Calculations on a (110) film of W2IrRh (about 8 Å thick, with Ni for the outermost Rh) with DFT-r2SCAN yield an average DOS within approximately ±0.2 eV of the Fermi level of 0.750 states/eV per atom.
With r²SCAN+SOC, we obtain for La2Sc2Sb2P (space group I4/mmm) an average DOS within approximately ±0.2 eV of the Fermi level of 0.844 states/eV per atom.